First-principles data

Cu11S9 (R3m) was studied in r²SCAN, where its density equals 5.03 g cm⁻³, its energy above the lowest-energy combination of other phases equals 32 meV per atom, its cohesive energy Ec equals 3.71 eV per atom and its Fermi-level density of states equals 0.36 per eV per atom. Within r²SCAN, Sc4Co4Ge7 (I4/mmm) is found to have a density of 6.78 g cm⁻³, an energy above the lowest-energy combination of other phases of -9 meV per atom, a cohesive energy Ec of 4.71 eV per atom and a Fermi-level density of states of 0.51 per eV per atom. Within r²SCAN+U, FeIr(BO3)2 (R-3) is found to have a density of 6.64 g cm⁻³ and an energy above the lowest-energy combination of other phases of 56 meV per atom. Within r²SCAN+rVV10, Hg4Zn3BeSe8 (P1) is found to have a density of 6.93 g cm⁻³, an energy above the lowest-energy combination of other phases of 26 meV per atom and a cohesive energy Ec of 2.62 eV per atom. Sr16AgAu28 (P2/m) was studied in r²SCAN+rVV10, where its density equals 10.25 g cm⁻³, its energy above the lowest-energy combination of other phases equals 30 meV per atom, its cohesive energy Ec equals 3.85 eV per atom and its Fermi-level density of states equals 0.32 per eV per atom. Within r²SCAN, tin tungstate (SnWO4) (I41/amd) is found to have a density of 6.12 g cm⁻³, an energy above the lowest-energy combination of other phases of 130 meV per atom and a cohesive energy Ec of 5.66 eV per atom. Within r²SCAN, lithium fluoride (LiF) (P63/mmc) is found to have a density of 2.65 g cm⁻³ and a cohesive energy Ec of 4.34 eV per atom. Measurements on LiF (Fm-3m) find a density of 2.63 g/cm³ (given as specific gravity) and a cohesive energy of 854.33 kJ/mol, or 4.4273 eV per atom (298.15 K, atomisation enthalpy at 298 K). VWMnFe3Al2 (R3m) was studied in r²SCAN, where its density equals 8.97 g cm⁻³, its energy above the lowest-energy combination of other phases equals 73 meV per atom and its cohesive energy Ec equals 4.80 eV per atom. Within r²SCAN+U+rVV10, CuReO4 (Fd-3m) is found to have a density of 6.47 g cm⁻³ and an energy above the lowest-energy combination of other phases of 54 meV per atom. As measured, CuReO4 (phase not stated) has a density of 5.7 g/cm³. Within r²SCAN, Al15V3W22O96 (P1) is found to have a density of 4.90 g cm⁻³, an energy above the lowest-energy combination of other phases of 39 meV per atom and a cohesive energy Ec of 6.36 eV per atom. Within r²SCAN, Rh2ZrSn (I4/mmm) is found to have a density of 10.20 g cm⁻³, an energy above the lowest-energy combination of other phases of 4 meV per atom, a cohesive energy Ec of 5.79 eV per atom and a Fermi-level density of states of 0.33 per eV per atom. Within r²SCAN, Na4RuH6 (P4/mnc) is found to have a density of 2.27 g cm⁻³, an energy above the lowest-energy combination of other phases of 15 meV per atom and a cohesive energy Ec of 2.57 eV per atom. Within r²SCAN, BaTiO2(O2) (Pna21) is found to have a density of 4.29 g cm⁻³, an energy above the lowest-energy combination of other phases of 134 meV per atom and a cohesive energy Ec of 5.71 eV per atom. Within r²SCAN, Ca3ZnO4 (P3121) is found to have a density of 3.92 g cm⁻³, an energy above the lowest-energy combination of other phases of 32 meV per atom and a cohesive energy Ec of 5.18 eV per atom. Hf3Mo5Si4 (Pm) was studied in r²SCAN, where its density equals 9.76 g cm⁻³, its cohesive energy Ec equals 6.09 eV per atom and its Fermi-level density of states equals 0.531 per eV per atom. NiGa2Se4 (P-3m1) was studied in r²SCAN+rVV10, where its density equals 5.42 g cm⁻³, its energy above the lowest-energy combination of other phases equals -12 meV per atom and its cohesive energy Ec equals 3.72 eV per atom.